Computed values

| Crystal | Case | Method | Remark | P⊥(mid-film)/P⊥(bulk) [%] |
|---|---|---|---|---|
| KNbO3(001) thin-film capacitor (polar tetragonal P4mm phase) with Rh-terminated RhAl(001) electrodes at zero bias (short circuit) | 16-cation-plane film, NbO2-terminated at the bottom and KO-terminated at the top, RhAl (CsCl type) strained to the film in-plane lattice, sharp interfaces, single domain, polarization up, toward the top electrode | r2SCAN+rVV10 | not checked against measurements; the electrode is strained by up to 5.6%; carriers spilled into the film in r2SCAN+rVV10, so barriers and fields reflect a pinned band edge, not the interface | 95 |
| a shorted capacitor of wurtzite Al0.67Sc0.33N (0001) between Ru(0001) electrodes | 8 cation planes thick, ordered alloy with zigzag chains of the rarer cation, hcp Ru strained to fit the film, abrupt single-domain model, with 2/3 N added for each outermost cation at its top interface, polarized away from the top interface | r2SCAN+rVV10 | not checked against measurements | 96 |
| a shorted capacitor of polar (Pca21) Hf0.5Zr0.5O2 (001) between O-ended RuO2(100) electrodes | 8 cation planes thick, ordered alloy, rutile RuO2 strained to fit the film, abrupt single-domain model, polarization counted from cubic fluorite, with 1/2 O removed and 1/2 N added for each outermost cation at its top interface, polarized away from the top interface | r2SCAN+rVV10 | not checked against measurements; an electrode reconstructed | 80 |
| SrVO3(001)/wz-GaN(0001)/SrVO3(001) heterostructure in short circuit with VO2 electrode termination at both interfaces | 8-cation-layer film, SrVO3 (cubic perovskite) strained to the film lattice, abrupt monodomain model | r2SCAN+rVV10 | not checked against measurements; an electrode reconstructed; a band edge is near the Fermi level in r2SCAN+rVV10, so carriers may spill into the film | 97 |
| shorted FeCAP made of (001)-oriented Pca21 Hf0.5Zr0.5O2 and (111)-oriented, titanium-terminated TiN electrodes | 8 cation planes thick, ordered alloy, rock-salt TiN strained to fit the film, abrupt single-domain model, polarization counted from cubic fluorite, with Nb in place of all the outermost cations and 1/2 O added for each outermost cation at its top interface, polarized toward the top interface | r2SCAN+rVV10 | not checked against measurements | 105 |
| FE Hf0.5Zr0.5O2(111) (Pca2_1) between (111)-oriented platinum plates with no voltage across them | 6 cation planes thick, ordered alloy, fcc Pt strained to fit the film, abrupt single-domain model, polarization counted from cubic fluorite, with Al in place of all the outermost cations and 1/2 O removed for each outermost cation at its top interface, polarized away from the top interface | r2SCAN+rVV10 | not checked against measurements; an electrode reconstructed | 94 |
| shorted PbTiO3-based FeCAP (P4mm phase, (001) orientation) with Cu(001) electrodes | film thickness 17 cation layers, ending in TiO2, Cu (fcc) electrodes matched to the film's in-plane lattice, ideal abrupt monodomain model | r2SCAN+rVV10 | not checked against measurements; the electrode is strained by up to 8.7%; carriers spilled into the film in r2SCAN+rVV10, so barriers and fields reflect a pinned band edge, not the interface | 74 |